DFT results

compound, space group, case, functional, remark, result
"freestanding (010)-oriented Hf0.5Zr0.5O2 thin film 6 cation layers thick, cut from the ferroelectric orthorhombic Pca2_1 phase", -, "pristine surfaces, applied biaxial strain +1.5%, c-axis polarization, Hf and Zr occupying alternate cation planes", r2SCAN+rVV10, not checked against measurements; it may have no barrier to the lower form; only metastable; the k-mesh can miss a band edge, "electron affinity (from the bulk band edge, mean of both faces) 3.34 eV"
zinc-blende InP, F-43m, "Be on In's site next to interstitial H, charge 0, C3v symmetry, local vibrational mode: the 7th highest of 7 found about its light atoms, mostly of atoms other than the defect's H and Be, in a phonon gap", r2SCAN meta-GGA, "its lab check passed, but had no case like this; further local modes may be missing", isotope shift of the harmonic wavenumber (D in place of the defect's H) -2.3 cm-1; harmonic H/D wavenumber ratio (D in place of the defect's H) 1.011
C at the coincidence interface of Ir(111) with O-terminated α-quartz SiO2(0001), -, "one solute atom per 0.83 nm², matched at 13:4 surface cells, rotated by 13.9°, SiO2 strained by -0.4% and -0.4%", DFT (PBEsol), "the same calculation in r2SCAN missed its lab check; an idealized interface, with no sites tried inside the SiO2; the partner has distorted; a lower, rearranged form isn't counted; the fracture surfaces are metastable; the bare oxygen-rich face may have a lower form", Rice-Wang change in the work of separation per solute atom (negative if embrittling) (solute on the Ir fracture surface) -0.17 eV
free-standing 1T-ZrS2 monolayer with Cl at the S site, -, -, rev-vdW-DF2, "a shallow level, mostly set by the cell's size; depends on the cell's size; such values missed their lab check", transition level above valence band (+1/0) 0.94 eV; transition level below conduction band (+1/0) 0.20 eV; transition level relative to the vacuum level (+1/0) -5.65 eV
dissociative ionization of gas-phase WOBr3 by electron impact to give WBr3⁺ + O + 2e⁻, -, -, CCSD(T)//ωB97X-D3(BJ), not checked against measurements; some of this molecule's thresholds have a large triples correction; a ground state's spin is unsure, thermochemical threshold energy at 0 K 15.08 eV
monoclinic polymorph of HfO2 (space group P21/c), -, "-3% biaxial strain relative to the polar phase's (001) plane, lowest-energy orientation for this phase", r2SCAN+rVV10, not checked against measurements, shortest edge of the pseudocubic cell 4.868 Å; middle edge of the pseudocubic cell 5.074 Å; longest edge of the pseudocubic cell 5.377 Å
the reaction Ir(acac)3* + O* → Ir(acac)2* + CH3C(O)2CHC(CH3)O* on Ir(111), -, acac: acetylacetonate, harmonic transition-state theory on r2SCAN+rVV10//rev-vdW-DF2, "the same calculation in rev-vdW-DF2 missed its lab check on barriers; the path may rise further; the barrier may be far too high, as the path may not begin at the reactant's lowest pose; only an estimate, as no saddle converged", "log10 of the forward rate constant in s⁻¹ (200 °C, per site at unit coverages) -9.0; log10 of the forward rate constant in s⁻¹ (300 °C, per site at unit coverages) -5.1; log10 of the forward rate constant in s⁻¹ (400 °C, per site at unit coverages) -2.4; log10 of the backward rate constant in s⁻¹ (300 °C, per site at unit coverages) -13.5"
gas-phase reaction Al(CH2CHCH2)I2 → AlHI2 + CH2CCH2, -, -, PBE0-D3(BJ), not checked against measurements, reaction enthalpy at 298 K 182.5 kJ/mol; reaction entropy at 298 K and 1 bar 152 J/(mol K)
F_O in amorphous In-Zn oxide (In:Zn = 1:1), -, -, DD-PBE0, a learned potential made the glass; not checked against measurements; the sites that gave a value needn't be typical, "standard deviation over sites of the reaction energy of filling the O vacancy (from ½F2, charge 0 when empty and +1 when filled, Fermi level at the conduction band minimum) 0.39 eV"
ordered Sc0.125Al0.875N, Cm, "chromium on the aluminum site, ordered compound, not a random alloy, Wyckoff site 2a, 4 × N at d_avg = 1.91 Å", HSE06 hybrid DFT, -, "distance from the Cr atom to its nearest neighbour, N (charge -1) 2.07 Å; displacement of the Cr atom from the lattice site (charge -1) 0.07 Å; distance from the Cr atom to its nearest neighbour, N (charge -2) 2.13 Å; displacement of the Cr atom from the lattice site (charge -2) 0.14 Å"
beta-Si3N4, P6_3/m, "antimony on the nitrogen site, N site, CN = 3 (Si), d_avg = 1.74 Å, M = 0 μB (q = -2), 1 μB (q = -3)", r2SCAN meta-GGA, "it has rearranged away from the named sites; one charge is never the lowest (negative U); such barriers missed their lab check, and real ones can be far lower", classical capture barrier from the configuration-coordinate curves (electron capture at charge -2) 0.07 eV; Marcus capture barrier (electron capture at charge -2) 0.07 eV
"a-InGaZnO4 (low density, 5.24 g/cc)", -, "O atom (bonded to 1 In and 2 Ga at 1.85 to 2.09 Å), defect-free, melt-quenched sample 5", r2SCAN meta-GGA, such values missed their lab check; a learned potential made the glass, quadrupole coupling C_Q of ¹⁷O 5.44 MHz; field-gradient asymmetry η 0.29
Ge(111) with one Cl on each top Ge atom, -, "etch step (*Ge)3GeCl + Cl(g) → (*Ge)2GeCl2 + *Ge• (Cl• breaking the Ge-Ge back bond), A = 1.25 nm² per surface cell", RPBE//r2SCAN+rVV10, not checked against measurements; its electronic state is in doubt; other bonds change too; without the halogen atom's spin-orbit coupling, reaction energy (from the separated reactants to the product) -0.50 eV
amorphous In-Ga-Zn oxide (In:Ga:Zn = 1:1:4), -, "Zn atom (bonded to 4 O and 1 H; to 4 O without the defect; 2.23 Å from the defect) at an O vacancy holding one H (charge -1; as H on metal; the missing O was bonded to 1 In and 3 Zn; nearest metals Zn at 1.6 Å, Zn at 1.8 Å, In at 2.0 Å, Zn at 2.1 Å and Zn at 3.5 Å)", r2SCAN meta-GGA, "not checked against measurements; a learned potential made the glass; it may ionize in a larger cell; metals trap two of the electrons, and in HSE06 such forms are almost never as stable as charge +1; without the cell's charged background, about 0.2 eV higher per unit of positive charge; with the core hole its sign may differ", initial-state Zn 1s binding-energy shift (relative to its element's mean in the defect-free film) 0.41 eV; initial-state Zn 1s binding-energy shift (relative to the same atom without the defect) -0.03 eV
D022 Al3Ti(112) with one adsorbed Cl atom per cell, -, surface cell area 110 Å², r2SCAN meta-GGA, not checked against measurements, fraction of reflected electrons that keep their in-plane wavevector 0.61; fraction of electrons reflected into another band 0.30
BHCl* → BH* + Cl* on Ru(0001), -, -, RPBE//rev-vdW-DF2, not checked against measurements, reaction energy (each species adsorbed separately) -0.40 eV